Calculated properties

compound, space group, case, functional, remark, result, experiment
B2O5SrZn, C2, -, DD-RSH-CAM, -, theoretical widest gap near the Fermi level 7.768 eV; theoretical gap between filled and empty levels 7.768 eV, -
(010)-oriented CoFe2Mn3 surface, Cmm2, 3.9 Å film, PBEsol+DMFT, doubtful: the result may owe much to the strain of another method's geometry, largest lasting moment of a d shell in the paramagnet 3.319 μB; largest instantaneous moment of a d shell 3.535 μB, -
Sc4PdAu2Ga, R-3m, "neutral Pd-on-Sc antisite (14-fold site), 32-atom cell, from the pure elements", MS0, doubtful: it includes the strain energy of another functional's geometry, defect formation energy 0.63 eV, -
HfMo2S6, P-31m, -, MN12-SX, -, theoretical band gap 0.00 eV, -
AgCa3Mg2, C2/m, "neutral Mg vacancy defect (v_{Mg}) (next to 2 Ag, 8 Ca and 4 Mg), 36-atom cell, from the pure elements", LDA, doubtful: it includes the strain energy of another functional's geometry, defect formation energy 0.91 eV, -
Fe13Si2, C2/m, "(100) surface, 11.3 Å film", PBEsol, -, surface energy 2.84 J/m2, -
Ac4O4BrCl3, I4mm, -, HLE17, doubtful, hole mass (harmonic mean over directions) 2.508 m_e, -
Sr2Ni2As2N, C2/m, "(010) surface, 4.0 Å film", r2SCAN+rVV10, -, work function 2.70 eV, -
(11-20)-oriented C4Mo2TaW surface, P3m1, 4.4 Å film, r2SCAN+SOC, doubtful: it includes the strain energy of another functional's geometry, surface energy 3.51 J/m2, -
B4FeW7, C2/m, close pair, r2SCAN, -, density of states within about 0.4 eV of the Fermi level 0.454 states/eV per atom; spin polarisation near the Fermi level -12.20 %; net spin moment of the cell 4.803 μB; largest spin moment on one atom 2.587 μB; interaction energy of the pair (negative for attraction) 0.004 eV, -
rock-salt PbTe, Fm-3m, -, r2SCAN, -, lattice constant a 6.536 Å; density 7.965 g/cm³; mean distance to the nearest neighbour 3.268 Å; shortest distance between two atoms 3.268 Å, "a = 6.44 Å (300 K), density = 8.16 g/cm³ (altaite, 293 K)"
Au12BiIn3, Amm2, "neutral native In interstitial (In_{i}), 32-atom cell, from the pure elements", PBEsol, "doubtful: the cell, or its vacuum, may be too small for this result", defect formation energy 1.79 eV, -
Fe2Ni7, P-62m, "neutral Ni vacancy (11-fold site), 27-atom cell, Ni-rich", MACE-MPA-0 (machine-learned potential), -, defect formation energy 1.40 eV, -
Co6CuTi5, Immm, -, r2SCAN, -, density of states within about 0.4 eV of the Fermi level 0.841 states/eV per atom, -
Li2O12Ru3Sc2Ti, P1, -, r2SCAN, -, mean distance from Ru to its 6 nearest neighbours 1.991 Å, -
NiAs-type CuSn, P63/mmc, "Ga atom occupying a Cu lattice site (Ga_{Cu}), 1 in 16", HSE06, -, substitution energy 0.28 eV, -
AuPb3, I-42m, -, MS-B86bl, -, density of states within about 0.4 eV of the Fermi level 0.459 states/eV per atom, -
(110)-oriented pyrite-type MgTe2 surface, -, 12.4 Å film, revTPSS, doubtful: it includes the strain energy of another functional's geometry, surface energy 0.50 J/m2, -
(100)-oriented In2S4Te surface, I4/m, 7.3 Å film, HSE06, -, theoretical band gap 2.71 eV, -
AsCuO2, P-1, "2D form, 3 layers", HSE06+D3(BJ), -, theoretical smallest direct gap 2.561 eV; hole mass (harmonic mean over directions) 1.044 m_e, -
Ag4Rh3, I4/mmm, -, PBEsol, -, net moment 0.05 μB/atom, -
GaMg3Zn8, Cm, "neutral interstitial B atom (B_{i}), 36-atom cell, from the pure elements", r2SCAN, doubtful: it includes the strain energy of another functional's geometry, defect formation energy 1.64 eV, -
BaGa2Ge2, Cmcm, "(110) surface, 12.2 Å film", HSEsol, -, theoretical band gap 0.00 eV, -
AuSbSr2, P4/mmm, "neutral Au-on-Sr antisite defect (Au_{Sr}), 32-atom cell", r2SCAN+SOC, -, density of states within about 0.4 eV of the Fermi level 0.294 states/eV per atom, -
ordered Si0.5Sn0.5, Fmmm, "neutral interstitial Li atom (Li_{i}), 48-atom cell", r2SCAN+rVV10, -, density of states within about 0.4 eV of the Fermi level 0.171 states/eV per atom, -
CaCuBi, -, "(110) film, about 9 Å thick, with Mg for the outermost Ca", LDA, -, ionization energy 4.02 eV, -
MgZn2CrN4, Pmn21, -, r2SCAN, -, theoretical widest gap near the Fermi level 1.399 eV; theoretical gap between filled and empty levels 1.399 eV, -
Sc2TeS, P63/mmc, -, PBEsol, -, elastic constant C33 158.9 GPa; elastic constant C44 79.56 GPa; Poisson's ratio (Hill average) 0.251; longitudinal speed of sound in a polycrystal 5.619 km/s; transverse speed of sound in a polycrystal 3.239 km/s; elastic Debye temperature 393.1 K, -
Cs2InO4Sc, P2/m, -, PBEsol, -, mean electron mass 0.41 m_e, -
MoNTa, P4/nmm, "Zr atom occupying a Mo lattice site (Zr_{Mo}), 1 in 8", r2SCAN+SOC, -, density of states within about 0.4 eV of the Fermi level 0.305 states/eV per atom, -
YB4, P4/mbm, "V substituting for Y, 1 in 8", PBEsol, doubtful, net spin moment of the cell 1.646 μB; largest spin moment on one atom 1.692 μB, -
Ge4ScTi, Amm2, -, PBEsol, -, lowest optical phonon at the zone centre (negative if imaginary) 99.75 cm⁻¹, -